## TiGeO₄ [I4̄m2]
PBE0 results
remark: doubtful: it includes the strain energy of another functional's geometry
mixing enthalpy with respect to I41/amd TiO₂ and I41/amd GeO₂: 16.96 meV atom⁻¹